First-principles data

Task: estimate the r2SCAN+rVV10 result for the reaction Zn-O + H2 → Zn-H + H-O of one molecule with one Zn-O bond in InGaZnO<sub>4</sub> (amorphous) (at one 1.99 Å bond picked for a low product, with the attacked Zn bonded to 4 O, and the leaving O to 1 Ga, 1 Zn and 1 In at angles of 100° and 116° to the bond) (remark: a learned potential made the glass; other bonds change too; includes a lasting rearrangement of the glass).
Answer: ZPE correction to the energy of the reactant complex (relative to the isolated molecule and pristine glass) 0.16 eV

Q: What does r2SCAN+rVV10 give for the reaction Al-O + H2 → Al-H + H-O of one molecule with one Al-O bond in Al<sub>2</sub>SiO<sub>5</sub> (amorphous) (one bond chosen as representative, 1.74 Å long, coordination 4 O at the attacked Al and 3 Al at the leaving O, angles to the bond at that O 100° and 129°) (remark: a learned potential made the glass)?
A: The ZPE correction to the energy of the reactant complex (relative to the isolated molecule and pristine glass) is 0.21 eV.

Task: estimate the r2SCAN+rVV10 result for the reaction Si-N + H2 → Si-H + H-N of one molecule with one Si-N bond in Si<sub>4</sub>O<sub>5</sub>N<sub>2</sub> (amorphous) (a 1.84-Å bond chosen so that both the transition state and the product are low in energy, with 3 O and 1 N on the attacked Si and 3 Si on the leaving N at 110° and 142° to the bond) (remark: a learned potential made the glass).
Answer: ZPE correction to the energy of the reactant complex (relative to the isolated molecule and pristine glass) 0.13 eV, zero-point energy (ZPE) contribution to the transition state energy, referenced to the isolated molecule and the empty glass 0.14 eV and ΔE<sub>ZPE</sub> for the reaction (starting from the free gas and the empty glass) 0.30 eV